{"compound": "PtMn3", "space_group": "P63/mmc, #194", "method": "r2SCAN+rVV10", "remark": "doubtful: a missing or small moment may come from starting with too little spin, or none", "DOS near E_F (about ±0.2 eV) [states/eV per atom]": 0.469}
{"compound": "CoNiCuAl3", "space_group": "P3m1", "system": "+1.6% biaxial strain in the (11-20) plane", "method": "MS-PBEl", "DOS near E_F (about ±0.2 eV) [states/eV per atom]": 0.408}